Within PET-OMat-S (machine-learned potential), Sc<sub>5</sub>As<sub>3</sub>Se<sub>3</sub> (space group Pmm2) is found to have an elastic-constant Debye temperature T<sub>D</sub> of 129.1 K.
A (1 1 0) slab of InCuAgSc (space group F-43m) (9.2 Å thick film) was studied in HSE06, where its calculated energy band gap equals 0.00 eV.
Within r2SCAN, a (11-20) slab of AlYCO (space group R-3m) (6.9 Å thick film) is found to have a γ<sub>surf</sub> of 1.82 J/m^2.
A neutral C antisite on the N site in Mo<sub>3</sub>NbC<sub>2</sub>N<sub>2</sub> (space group P-6m2) (32 atoms per supercell) was studied in PBEsol, where its DOS within ~0.4 eV of E<sub>F</sub> equals 0.279 states/eV per atom.
Within HSE06, a neutral La vacancy defect (site 1 of 2) in Sn<sub>5</sub>La<sub>8</sub>Te (space group I-4) (28 atoms per supercell) is found to have a DOS within ~0.4 eV of E<sub>F</sub> of 0.481 states/eV per atom.
Within r2SCAN+SOC, Al<sub>3</sub>IrNb<sub>2</sub> (space group P6<sub>3</sub>/mmc) is found to have a DOS within ~0.4 eV of E<sub>F</sub> of 0.507 states/eV per atom.
Within r2SCAN+D3(BJ), a two-dimensional (2D) nanosheet of Te<sub>2</sub>As<sub>2</sub>S (space group R-3m) (1 layer thick) is found to have an average electron effective mass of 0.10 m_0.
Within LDA, a (10-10) slab of hexagonal CdTe (15.8 Å thick film) (remark: doubtful: it includes the strain energy of another functional's geometry) is found to have a γ<sub>surf</sub> of 0.30 J/m^2.
The neutral Sb self-interstitial in MgBa<sub>2</sub>SbO<sub>6</sub> (space group Fm-3m) (relative to the pure elements, supercell of 30 atoms) was studied in MACE-MPA-0 (machine-learned potential), where its defect formation energy equals 0.36 eV.
A (10-11) slab of SnCu<sub>2</sub>P<sub>2</sub> (space group P-3m1) (8.8 Å thick film) was studied in HISS, where its electron work function equals 4.71 eV.
Within HSE06, a two-dimensional (2D) nanosheet of In<sub>4</sub>S<sub>5</sub>Br (pair in the close arrangement) (remark: doubtful: it includes the strain energy of another functional's geometry) is found to have a defect–defect interaction energy (negative if attractive) of -0.817 eV.
TaTl<sub>2</sub>RbSe<sub>4</sub> (space group I-42m) was studied in PBEsol, where its onset of the high-absorption region (α ≥ 10/μm) equals 2.566 eV, its power reflection coefficient at 589 nm equals 28.97 %, its real part of the complex refractive index at 589 nm equals 3.331, its Im(ñ) at 589 nm equals 0.000, its real part of the complex refractive index at 193 nm equals 1.310 and its Im(ñ) at 193 nm equals 1.766.
Within PBEsol, a La substitutional on Sc in AlPd<sub>5</sub>Sc<sub>2</sub> (space group Pbam) (1 out of 8) is found to have a substitutional energy of 1.16 eV.
Within r2SCAN+rVV10, a (10-11) slab of Ni<sub>3</sub>Si<sub>4</sub> (space group R-3m) (9.3 Å thick film) is found to have an electron work function of 5.01 eV.
Within r2SCAN+SOC, the (110) surface of Y5ScAl4 (space group P4/mmm) (10.1 Å film) is found to have a DOS within ~0.2 eV of E<sub>F</sub> of 0.850 states/eV per atom.
Within PBEsol, a (11-20) slab of SnCuAuAg (space group P3m1) (6.3 Å thick film) is found to have a mean NN distance of 2.567 Å, a film thickness t from the outermost nuclear positions of 4.318 Å and a shortest interatomic distance of 2.539 Å.
Within LDA, the (100) surface of BaIn2Ir4Sn4 (space group I-42m) (10.6 Å film) is found to have an electron work function of 4.14 eV.
Within r2SCAN+SOC, a Ta substitutional on W in Co<sub>2</sub>CrW (space group P4/mmm) (1 out of 8) is found to have a DOS within ~0.4 eV of E<sub>F</sub> of 0.804 states/eV per atom.
A (1 1 0) slab of GaNi<sub>8</sub>Pt<sub>2</sub> (space group C2/m) (3.5 Å thick film) was studied in HSE06, where its DOS within ~0.2 eV of E<sub>F</sub> equals 0.296 states/eV per atom, its spin polarisation near the Fermi level equals -1.18 % and its largest single-site spin moment (m<sub>max</sub>) equals 1.020 μ_B.
CrVNb<sub>2</sub> (space group Cmmm) was studied in PBEsol, where its DOS within ~0.4 eV of E<sub>F</sub> equals 1.355 states/eV per atom.
Within PBEsol, Mg4Zn3O7 (space group I4/mmm) is found to have an elastic constant C<sub>13</sub> of 119.9 GPa, an elastic constant C<sub>33</sub> of 273.0 GPa, an elastic constant C<sub>44</sub> of 112.5 GPa and a Poisson's ratio (Voigt–Reuss–Hill average) of 0.259.
Within HSE06, a thin film exposing the (110) face of Pd<sub>2</sub>Pt<sub>4</sub>Nb (slab thickness of about 11 Å, indexed in the ordered cell, Pd atoms nearest the surface replaced with Zn) is found to have an electron work function of 4.97 eV.
orthorhombic intermetallic Ce₄CuPt₃In₂ (space group Amm2, #38) was studied in HSE12s, where its calculated energy band gap equals 0.00 eV.
A neutral Ge vacancy defect (site 1 of 2) in GeSiC<sub>3</sub> (space group Cm) (50 atoms per supercell) was studied in r2SCAN, where its maximum host-atom displacement equals 0.325 Å.
Within EV93, a P substitutional on Se (site 3 of 5) in Zr<sub>4</sub>HfSe<sub>10</sub> (space group C2/m) (1 out of 30) is found to have a calculated width of the largest electronic gap close to E<sub>F</sub> of 0.447 eV and a calculated HOMO-LUMO energy gap ΔE<sub>HL</sub> of 0.000 eV.
Within PET-OMAD-S (machine-learned potential), RhLiNaKH<sub>6</sub> (space group F-43m) is found to have an aggregate shear-wave velocity V<sub>S</sub> of 2.980 km s⁻¹ and an elastic-constant Debye temperature T<sub>D</sub> of 446.1 K.
Within optB88-vdW, a Bi substitutional on Si (5-fold site) in GaPt<sub>7</sub>Ca<sub>2</sub>Si<sub>3</sub> (space group I-4m2) (1 out of 6) (remark: doubtful: it includes the strain energy of another functional's geometry) is found to have a substitutional energy of 2.82 eV.
Within PBEsol, Rh<sub>4</sub>NiFeS<sub>8</sub> (space group F-43m) is found to have an onset of the high-absorption region (α ≥ 10/μm) of 0.286 eV, a power reflection coefficient at 589 nm of 52.47 %, a real part of the complex refractive index at 589 nm of 3.316, an Im(ñ) at 589 nm of 3.046, a real part of the complex refractive index at 193 nm of 1.710 and an Im(ñ) at 193 nm of 1.785.
Within HSE06, a thin film exposing the (10-11) face of Sn<sub>5</sub>Pt<sub>2</sub> (thickness of about 8 Å, with substitution of the outermost Sn by Ga) (remark: doubtful) is found to have an electron work function of 4.21 eV.
Within PBEsol+DMFT, a (1 0 1) slab of η-Mn<sub>3</sub>N<sub>2</sub> (10.9 Å thick film) (remark: not the ground state) is found to have a largest local d moment surviving at long times in the paramagnet of 4.589 μ_B and a highest instantaneous on-site magnetic moment of the d electrons of 4.637 μ_B.
monoclinic MgAg₂SiTe₃S (space group #8) was studied in PET-MAD-S 1.6+D3(BJ) (machine-learned potential), where its E<sub>form</sub> equals -0.42 eV per atom.
Within r2SCAN, CaTaIr (space group P4/nmm) is found to have an E<sub>form</sub> of -0.51 eV per atom.